First-principles data

[r²SCAN+rVV10] MeOH adsorbed on AlN(10-10), with one NH2 on each top Al and one H on each top N, adsorbed as the whole molecule, 1.08 per square nanometre: shortest hydrogen bond (O-H···N, from the adsorbate's H to the acceptor) = 1.68 Å, largest change in O-H bond length on adsorption = 0.056 Å, largest change in C-H bond length on adsorption = 0.009 Å, largest change in C-O bond length on adsorption = -0.007 Å